First-principles data

At the DFT (r2SCAN) level, the (130) surface of MnB [Cmcm] shows a surface energy of 3.01 J/m2.

According to DFT (r2SCAN), the (10-17) surface of Ca2NF [R-3m] has a surface energy of 0.81 J/m2.

At the r2SCAN+U level, the (110) facet of SrTmCuFeO5 [P4mm, #99] shows a surface energy of 2.35 J/m2.

According to r2SCAN+U, the (100) surface of MnO2 [I4/m] has a surface energy of 1.02 J/m2.

According to r2SCAN+U, the (010) facet of Rb7Cu6O13 [Cmcm, #63] has a surface energy of 0.11 J/m2.

According to r2SCAN+rVV10, the (130) surface of LaTh2Sb3Te [Cc] has a surface energy of 1.06 J/m2.

According to DFT (r2SCAN), the (112) facet of TcTe2O6 [I4cm, #108] (remark: may be polar) has a surface energy of 0.71 J/m2.

At the DFT (r2SCAN) level, the (112) facet of Ti2NiB3 [Pmmm, #47] (spin-restricted) shows a surface energy of 2.96 J/m2.